DFT results

| Crystal | Case | Theory | Result |
|---|---|---|---|
| gas-phase reaction InMe2(OiPr) → InMe(OiPr) + Me | - | PBE0-D3(BJ) | d_reactant(In-C), leaving ligand 2.145 Å; Σ(Wiberg-Mayer bond orders) to the leaving ligand 0.85; relaxed bond stiffness (inverse compliance) of the bond being cleaved 192 N/m; sum of Bader atomic charges over the leaving ligand in the reactant -0.36 e; ΔE_elec for dissociation into unrelaxed fragments 299 kJ mol⁻¹ |
| the gas-phase reaction In(tBu)3 → In(tBu)2 + tBu | - | PBE0-D3(BJ) | d_reactant(In-C), leaving ligand 2.217 Å; Σ(Wiberg-Mayer bond orders) to the leaving ligand 0.76; relaxed bond stiffness (inverse compliance) of the bond being cleaved 153 N/m; sum of Bader atomic charges over the leaving ligand in the reactant -0.39 e; ΔE_elec for dissociation into unrelaxed fragments 238 kJ mol⁻¹ |
| the gas-phase reaction InPhCl2 → InCl2 + Ph | - | PBE0-D3(BJ) | d_reactant(In-C), leaving ligand 2.110 Å; Σ(Wiberg-Mayer bond orders) to the leaving ligand 0.85; relaxed bond stiffness (inverse compliance) of the bond being cleaved 223 N/m; sum of Bader atomic charges over the leaving ligand in the reactant -0.28 e; ΔE_elec for dissociation into unrelaxed fragments 307 kJ mol⁻¹ |
| the gas-phase reaction InH2(vinyl) → InH2 + vinyl | - | PBE0-D3(BJ) | d_reactant(In-C), leaving ligand 2.136 Å; Σ(Wiberg-Mayer bond orders) to the leaving ligand 0.88; relaxed bond stiffness (inverse compliance) of the bond being cleaved 208 N/m; sum of Bader atomic charges over the leaving ligand in the reactant -0.42 e; ΔE_elec for dissociation into unrelaxed fragments 328 kJ mol⁻¹ |
| gas-phase reaction InMe2(CH2tBu) → InMe2 + CH2tBu | - | PBE0-D3(BJ) | d_reactant(In-C), leaving ligand 2.178 Å; Σ(Wiberg-Mayer bond orders) to the leaving ligand 0.83; relaxed bond stiffness (inverse compliance) of the bond being cleaved 175 N/m; sum of Bader atomic charges over the leaving ligand in the reactant -0.39 e; ΔE_elec for dissociation into unrelaxed fragments 290 kJ mol⁻¹ |
| gas-phase reaction InMe(OMe)2 → In(OMe)2 + Me | - | PBE0-D3(BJ) | d_reactant(In-C), leaving ligand 2.123 Å; Σ(Wiberg-Mayer bond orders) to the leaving ligand 0.91; relaxed bond stiffness (inverse compliance) of the bond being cleaved 208 N/m; sum of Bader atomic charges over the leaving ligand in the reactant -0.29 e; ΔE_elec for dissociation into unrelaxed fragments 307 kJ mol⁻¹ |
| gas-phase reaction InMe(NMe2)2 → In(NMe2)2 + Me | - | PBE0-D3(BJ) | d_reactant(In-C), leaving ligand 2.141 Å; Σ(Wiberg-Mayer bond orders) to the leaving ligand 0.88; relaxed bond stiffness (inverse compliance) of the bond being cleaved 199 N/m; sum of Bader atomic charges over the leaving ligand in the reactant -0.35 e; ΔE_elec for dissociation into unrelaxed fragments 311 kJ mol⁻¹ |
| gas-phase reaction In(dmp)3 → In(dmp)2 + dmp | dmp: 3-dimethylaminopropyl | PBE0-D3(BJ) | d_reactant(In-C), leaving ligand 2.197 Å; d_reactant(In-N), leaving ligand 3.589 Å; Σ(Wiberg-Mayer bond orders) to the leaving ligand 0.80; relaxed bond stiffness (inverse compliance) of the bond being cleaved 164 N/m; sum of Bader atomic charges over the leaving ligand in the reactant -0.45 e; ΔE_elec for dissociation into unrelaxed fragments 318 kJ mol⁻¹ |
| gas-phase reaction InMe2(OMe) → InMe(OMe) + Me | - | PBE0-D3(BJ) | d_reactant(In-C), leaving ligand 2.144 Å; Σ(Wiberg-Mayer bond orders) to the leaving ligand 0.85; relaxed bond stiffness (inverse compliance) of the bond being cleaved 193 N/m; sum of Bader atomic charges over the leaving ligand in the reactant -0.36 e; ΔE_elec for dissociation into unrelaxed fragments 299 kJ mol⁻¹ |
| gas-phase reaction In(CH2tBu)Cl2 → InCl2 + CH2tBu | - | PBE0-D3(BJ) | d_reactant(In-C), leaving ligand 2.145 Å; Σ(Wiberg-Mayer bond orders) to the leaving ligand 0.86; relaxed bond stiffness (inverse compliance) of the bond being cleaved 188 N/m; sum of Bader atomic charges over the leaving ligand in the reactant -0.22 e; ΔE_elec for dissociation into unrelaxed fragments 287 kJ mol⁻¹ |
| gas-phase reaction In(allyl) → In + allyl | - | PBE0-D3(BJ) | d_reactant(In-C), leaving ligand 2.539 Å; Σ(Wiberg-Mayer bond orders) to the leaving ligand 1.12; sum of Bader atomic charges over the leaving ligand in the reactant -0.52 e; ΔE_elec for dissociation into unrelaxed fragments 221 kJ mol⁻¹ |
| the gas-phase reaction InH2(tBu) → InH2 + tBu | - | PBE0-D3(BJ) | d_reactant(In-C), leaving ligand 2.194 Å; Σ(Wiberg-Mayer bond orders) to the leaving ligand 0.80; relaxed bond stiffness (inverse compliance) of the bond being cleaved 167 N/m; sum of Bader atomic charges over the leaving ligand in the reactant -0.36 e; ΔE_elec for dissociation into unrelaxed fragments 248 kJ mol⁻¹ |
| gas-phase reaction InPh3 → InPh2 + Ph | - | PBE0-D3(BJ) | d_reactant(In-C), leaving ligand 2.144 Å; Σ(Wiberg-Mayer bond orders) to the leaving ligand 0.84; relaxed bond stiffness (inverse compliance) of the bond being cleaved 201 N/m; sum of Bader atomic charges over the leaving ligand in the reactant -0.42 e; ΔE_elec for dissociation into unrelaxed fragments 327 kJ mol⁻¹ |